Calculated properties

compound, symmetry, case, method, remark, total magnetic moment per atom [μB per atom]
orthorhombic CoPtFe2, Pmmm, "(110) face, 4.2 Å film", DFT-PBEsol, -, 2.1
Ni, -, "(0001) film, about 10 Å thick, with Co for the outermost Ni", vdW-DF2, -, 1.1
hexagonal CuNi, P-6m2, "(11-20) face, 7.4 Å film", DFT-PBEsol, -, 0.2
FePd2Ni4, C2/m, "(100) surface, 8.5 Å film", DFT-PBEsol, -, 0.9
Ta2C, -, "(10-10) film, about 8 Å thick, with Ti for the outermost Ta", DFT-r2SCAN, -, 0.3
L12 PtNi3, -, "(111) face, 6.3 Å film", DFT-PBE, -, 0.7
NbMnAs2, -, "(10-10) film, about 9 Å thick, with Bi for the outermost As", DFT-PBE, -, 0.9
cubic AlCuCo, F-43m, "(110) face, 3.9 Å film", DFT-PBEsol, -, 0.4
orthorhombic CuNiCo, Imm2, -, DFT-r2SCAN, -, 0.9
orthorhombic H2CrO2, Cmc2_1, "sheet, 2 layers", r2SCAN+rVV10, not the ground state, 0.8
spinel CrTiCuS4, Imma, -, DFT (LDA), -, 0.4
orthorhombic lead chromate (PbCrO4), Cmmm, "(010) face, 13.4 Å film", vdW-DF-cx, -, 0.3